Q: What does r2SCAN meta-GGA give for V<sub>2</sub>HfO<sub>6</sub> in No. 60 (bands: r2scan)?
A: The bandwidth W of the frontier d manifold is 1.60 eV, the largest hopping integral in the frontier d bands is 0.332 eV and the energy spread of the frontier d-orbital levels is 0.48 eV.

Task: estimate the r2SCAN meta-GGA result for V<sub>2</sub>AlO<sub>4</sub> in No. 227 (bands: r2scan).
Answer: bandwidth W of the frontier d manifold 2.96 eV, largest hopping integral in the frontier d bands 0.472 eV and energy spread of the frontier d-orbital levels 0.26 eV